* CoSbTe (space group P213): SevenNet-0 (machine-learned potential) bulk modulus 99 GPa
* CsZnInBr5Cl (space group P1): GGA-PBEsol bulk modulus 16 GPa